optB88-vdW gives ordered CaAuAs0.5P0.5 (P3m1) a volume of 22.0 Å³ per atom. HSE06 gives Fe2CoGe (P4/mmm) a volume of 12.9 Å³ per atom. HISS predicts that W5Mo4 (I4/mmm) (-2% (100) biaxial strain) has a volume of 15.1 Å³ per atom. HISS gives Au2AgAl (P4/mmm) a volume of 16.7 Å³ per atom. r²SCAN predicts that TiMo5CuAg (Pmm2) has a volume of 15.3 Å³ per atom. SCAN+rVV10 predicts that ordered Ba0.5Sr0.5Ru2GeAs0.5P0.5 (Amm2) has a volume of 19.4 Å³ per atom. SG4 gives Pb2SnS3 (Immm) (+0.5% biaxial strain in the (010) plane) a volume of 25.0 Å³ per atom. LDA predicts that CsRbSn2O3 (R-3m) (-0.8% (10-10) biaxial strain) has a volume of 23.1 Å³ per atom.